## a Ga vacancy near the interface of Al2O3 on GaN(0001), 0.8 Å into the GaN from interface 1, the Ga face, (0001), of GaN against Al2O3, at a site bonded to 3 N + 1 O
HSE06 results
remark: one site in one model; a metastable level; the defect moves or rebonds away from this site; includes a wider rearrangement of the stack; not converged with the cell's size; a broken-symmetry spin state; this method missed its lab check
E_t − E_v (+1/0), GaN: 1.92 eV
depth of the (+1/0) level below the GaN conduction band minimum: 1.29 eV
+1/0 CTL referenced to the VBM of amorphous Al2O3: 2.34 eV
thermodynamic transition level (+1/0), energy below the conduction band minimum of amorphous Al2O3: 3.10 eV

## N vacancy near the SiO2/GaN interface, polar faces of GaN, 1.3 Å deep in GaN, interface 1, Ga-face (0001) GaN/SiO2
HISS results
remark: one site in one model; a metastable level in HSE06; the defect moves or rebonds away from this site; includes a wider rearrangement of the stack; its rebonding leaves an atom further out short of a bond; the same calculation in HSE06 missed its lab check
E_t − E_v (+3/+2), GaN: 2.43 eV
E_t − E_v (+2/+1), GaN: 2.13 eV

## interstitial H atom near the interface of Al0.25Ga0.75N strained in-plane to GaN(0001), 2.7 Å into the GaN from interface 1, the Ga face, (0001), of GaN against Al0.25Ga0.75N, bonded to 1 Ga + 1 N at charge +1, bonded to 3 Ga at charge -1
HISS results
remark: one site in one model; one charge is only metastable; the same calculation in HSE06 missed its lab check
E_t − E_v (+1/0), GaN: 4.26 eV